formula	system	functional	remark	molecular ΔE_ads (negative for binding) [eV]
amorphous SiO2 with 4.1 OH per nm²	Hf(NO3)4 adsorbed on a full inhibitor layer of bis(dimethylamino)dimethylsilane (bound by SiMe2(NMe2)2 + H* → SiC4H12N* + C2H7N; 2.1 per nm²), less one molecule per cell,, 1.45 nm² cell	rev-vdW-DF2//r²SCAN+rVV10	not checked against measurements; one patch of a glass that a learned potential made; the reference layer relaxed to a lower form; the slab has a lower form	-0.65
bare Ru(0001) slab	tetrakis(tert-butoxo)hafnium adsorbed on a full inhibitor layer of aniline (bound by aniline → C6H6N* + ½ H2; 1.9 per nm²), 1.57 nm² cell	optB88-vdW//r²SCAN+rVV10	not checked against measurements	-1.45